LDA+U gives Ba3InO (Pm-3m) a frequency of the lowest Γ-point optical mode (negative values denote imaginary frequencies) of 25.82 1/cm.